Within r2SCAN, PbCdOCl2 [P21/c] is found to have an electrons per atom (filled shells, Pb 6s) of 1.9, a band centre from the valence band top (filled shells, Pb 6s) of -5.33 eV, an electrons per atom (filled shells, Pb 6p) of 1.0, a band centre from the valence band top (filled shells, Pb 6p) of -2.04 eV, an electrons per atom (filled shells, Cd 4d) of 10 and a band centre from the valence band top (filled shells, Cd 4d) of -6.66 eV.
SrSnVO5 [C2/c] was studied in r²SCAN+U (remark: elastically unstable), where its elastic constant (C44) equals 7.3 GPa, its elastic constant (C55) equals 64.3 GPa, its elastic constant (C66) equals 29.0 GPa, its elastic constant (C15) equals 38.3 GPa, its elastic constant (C25) equals 5.4 GPa and its elastic constant (C35) equals -12.1 GPa.
IrPSe [P213] was studied in r2SCAN, where its distance to the next valence band equals 0.00 eV.
Within r2SCAN, SrAu2Zn5 [Immm] is found to have a unscreened plasma energy of free electrons of 6.04 eV, a least unscreened plasma energy over polarisations of 5.47 eV, a lowest plasmon of 8.29 eV, a plasmonic quality −ε1/ε2 at 633 nm of 0.94, a sunlight absorbed by an opaque piece of 24 % and a daylight through a 10 nm film of 22 %.